{"formula": "CsNa2Bi", "sg": "Pmmn", "xc": "HSE06", "maximum distance from Cs to its first-shell neighbors [angstrom]": 4.904}
{"formula": "Cs2Ga2BrCl5", "sg": "P1", "case": "+1% biaxial strain in the (001) plane", "xc": "PBEsol", "maximum distance from Cs to its first-shell neighbors [angstrom]": 3.889, "out-of-plane strain ε⊥ for the (001) orientation [%]": -0.356}
{"formula": "Cs2Al2P2S", "sg": "C2/m", "case": "+2% biaxial strain in the (001) plane", "xc": "HSE06", "maximum distance from Cs to its first-shell neighbors [angstrom]": 3.381, "out-of-plane strain ε⊥ for the (001) orientation [%]": -1.306}
{"formula": "Cs4AuCuAs2", "sg": "C2/m", "case": "at 8 gigapascals", "xc": "r2SCAN", "maximum distance from Cs to its first-shell neighbors [angstrom]": 4.017, "ΔV/V [%]": -21.56}
{"formula": "Cs4Cu3Ag", "sg": "Pmm2", "xc": "r2SCAN", "maximum distance from Cs to its first-shell neighbors [angstrom]": 4.015}
{"formula": "CsCoS2", "sg": "Immm", "case": "-2.4% uniaxial strain along [001]", "xc": "r2SCAN", "maximum distance from Cs to its first-shell neighbors [angstrom]": 4.357, "mean ε_trans [%]": 0.455}
{"formula": "Cs2Pd2PtSe4", "sg": "Fmmm", "case": "(010)-plane biaxial strain: +0.75%", "xc": "r2SCAN", "maximum distance from Cs to its first-shell neighbors [angstrom]": 4.386, "out-of-plane strain ε⊥ for the (010) orientation [%]": -0.509}
{"formula": "CsAlS2", "sg": "C2/c", "case": "uniaxially strained by +2.4% along [010]", "xc": "r2SCAN", "maximum distance from Cs to its first-shell neighbors [angstrom]": 3.809, "mean ε_trans [%]": -0.560}
{"formula": "Cs2TlCl3", "sg": "Immm", "case": "(001)-plane biaxial strain: +1.5%", "xc": "HSE06", "maximum distance from Cs to its first-shell neighbors [angstrom]": 3.550, "out-of-plane strain ε⊥ for the (001) orientation [%]": -1.291}
{"formula": "CsC2O2", "sg": "C2/m", "case": "uniaxially strained by +1.2% along [010]", "xc": "r2SCAN", "maximum distance from Cs to its first-shell neighbors [angstrom]": 3.172, "mean ε_trans [%]": -0.543}
{"formula": "CsRbK2I4", "sg": "P2/m", "case": "at 2 gigapascals", "xc": "r2SCAN", "maximum distance from Cs to its first-shell neighbors [angstrom]": 3.660, "ΔV/V [%]": -12.13}
{"formula": "CsRbAu2O4", "sg": "Amm2", "case": "at 2 gigapascals", "xc": "HSE06", "maximum distance from Cs to its first-shell neighbors [angstrom]": 3.000, "ΔV/V [%]": -8.937}
{"formula": "CsAlSeS", "sg": "Ama2", "xc": "r2SCAN", "maximum distance from Cs to its first-shell neighbors [angstrom]": 4.365}
{"formula": "Cs2Cd2SPo2", "sg": "C2/m", "case": "uniaxially strained by +3% along [001]", "xc": "HSE06", "maximum distance from Cs to its first-shell neighbors [angstrom]": 3.456, "mean ε_trans [%]": -0.720}